DFT-r2SCAN run on ScCo4Sn4Ge2 (I-42m) finished: electronic density of states at the Fermi level N(E_F) = 0.44 per eV per atom
DFT-r2SCAN run on Sc2Au2Ga (P4/mbm) finished: average volume per atom = 19.4 Å³/atom